DFT results

## lutetium zirconium oxide (Lu2ZrO5) (space group #63), (001)-oriented surface, 16.1-Å-thick slab
r2SCAN+D3(BJ) results
surface energy per unit area: 1.67 J m-2

## strontium rhodium arsenide (SrRh6As4) (space group #187), Bi atom occupying an As lattice site (Bi_{As}) (9-fold site), on 1 of 12 sublattice sites
r2SCAN meta-GGA results
a-axis lattice constant: 7.307 Å
c-axis lattice parameter: 3.860 Å
mean distance between the dopant and its 9 nearest neighbours: 2.681 Å
relative change in volume per atom: 2.454 %